Task: estimate the r²SCAN with HSE06 band edges result for Ga_Ag in AlGaAg2S4 [I-4, no. 82] (Wyckoff position 2a (0, 0, 0)) (remark: further charges may be stable).
Answer: zero-phonon line energy E_ZPL for capture of a hole by the defect with charge +1 1.43 eV, Franck–Condon shift for hole capture at charge +1 0.71 eV, mean phonon energy ħω for hole capture at q = +1 30 meV, lower-bound Huang-Rhys factor for capture of a hole by the defect with charge +1 23.4, classical hole capture barrier from the configuration coordinate diagram (initial charge +1) 0.18 eV and PL band maximum ħω_max for radiative capture of a VBM hole in charge state +1 0.72 eV